compound	space group	case	functional	remark	result
rhombohedral Pb3CdTe4	R-3m	-	GFN1-xTB (tight binding)	-	elastic stiffness constant C44 45.88 GPa; νH 0.340; longitudinal wave velocity of the polycrystalline aggregate 3.622 km s⁻¹; transverse elastic wave velocity in the polycrystal 1.785 km s⁻¹; ΘD (elastic) 192.5 K
MnCo2Sn	Fm-3m	+1.5% biaxial strain in the (111) plane	GGA-PBEsol	-	theoretical bandgap 0.00 eV
hexagonal Cu10AlPt	P-62m	-	GGA-PBEsol	-	DOS within ~0.4 eV of EF 0.361 states/eV per atom
hexagonal TiCoSi	P-62m	-4.5% biaxial strain parallel to (10-10), zero out-of-plane strain	TM	-	DOS within ~0.2 eV of EF 0.695 states/eV per atom
tetragonal La8As4Sb3P	I4/mmm	+3% uniaxial deformation along [001]	GGA-PBEsol	-	energy difference ΔE with respect to the unstrained lattice 11.24 meV per atom; uniaxial normal stress (compression negative) 3.844 GPa
Cu3Au-type VIr3	-	at a pressure of 2 GPa	HSE	-	DOS within ~0.2 eV of EF 0.344 states/eV per atom; ⟨vF⟩ 6.550 10⁵ m/s; elastic stiffness constant C44 309.8 GPa; νH 0.230; longitudinal wave velocity of the polycrystalline aggregate 6.072 km s⁻¹; transverse elastic wave velocity in the polycrystal 3.594 km s⁻¹
wurtzite SiGe	-	-	MACE-MPA-0 (machine-learned potential)	-	cell volume per atom 21.9 Å³ per atom
tetragonal MnFeGe2	P4/mmm	-	OFR2	doubtful	net magnetization 0.19 μB per atom